Crystal; Symmetry; Case; Theory; Surface energy [J/m2]
C2SiZr; P3m1; (11-20)-oriented surface, 6.6 Å film; PET-OMAD-S (machine-learned potential); 1.3